Computed values

compound	case	theory	remark	lowest segregation energy, referenced to a substitutional site in bulk Mo (negative values favour segregation) [eV]
Pd at the Σ9 (114)[1-10] symmetric tilt grain boundary in bcc Mo	one solute atom per 0.84 nm²	PBEsol	the same calculation in r2SCAN missed its lab check	-1.04